At the r²SCAN ΔSCF on r²SCAN+rVV10 geometries level, a surface Ru atom (bonded to 6 Al and 4 Ru, and to Zn of the adsorbate; level with the adsorbate-free surface's top heavy atom; one of 2 alike) beside reacted ZnMe2 (split into CH3Zn (on Ru) and CH3 (on Al and Ru)) on bare RuAl(110) (coverage 1.00 per nm²) (remark: its lab check passed, but had no case like this; other products may be lower) shows a ruthenium 3d5/2 core-electron binding energy shift (ΔCEBE) from the same level in the substrate of -0.10 eV, a Ru 3d5/2 initial-state shift vs. the substrate line of -0.01 eV and a screening component of the substrate-referenced ruthenium 3d5/2 binding-energy shift of -0.09 eV.